DFT results

compound; system; theory; remark; thermochemical threshold energy at 0 K [eV]
the gas-phase dissociative electron attachment e⁻ + In(hfac) → In + hfac⁻; hfac: hexafluoroacetylacetonato; ωB97M-V//ωB97X-D3(BJ); not checked against measurements; 0.23